First-principles data

HSE predicts that Pb incorporated on the Sc sublattice in a sheet of ScPS4 (1 of 6 replaced) has a substitution energy of 5.32 eV. GGA-PBEsol predicts that HfRh2Zn (Fm-3m, cubic) has a density of states within about 0.4 eV of the Fermi level of 0.262 states/eV per atom. r²SCAN predicts that a (11-20)-oriented surface of ScS (P6_3/mmc, hexagonal) (t_film = 7.2 Å) has a surface energy of 1.21 J/m2. r²SCAN predicts that neutral interstitial Y in CaLa9Y2 (P4/mmm, tetragonal) (vs. pure elements, 24 atoms/cell) has a formation energy of 0.98 eV. HSE gives a (110)-oriented surface of HfTi4C2N3 (I4mm, tetragonal) (t_film = 6.5 Å) a density of states within about 0.2 eV of the Fermi level of 0.211 states/eV per atom. HSE gives a (10-10)-oriented slab of TiCr2 (thickness ≈ 8 Å, Mo substituted for the outermost Cr) a calculated band gap of 0.00 eV. PET-OMat-S (machine-learned potential) gives BaPb4Te2S3 (Imm2, orthorhombic) a highest zone-centre vibration of the computed cell of 204.2 cm⁻¹. As measured, undoped SiO2 (phase not stated) has a band gap of 9.0 eV (300 K). HSE predicts that F incorporated on the O sublattice (site 2 of 5) in SiO2 (Cmc2_1, orthorhombic) (1 of 16 replaced) has a calculated widest gap near the Fermi level of 5.418 eV, a calculated gap between filled and empty levels of 0.959 eV, a net spin moment of the cell of 1 μB and a largest spin moment on one atom of 0.079 μB.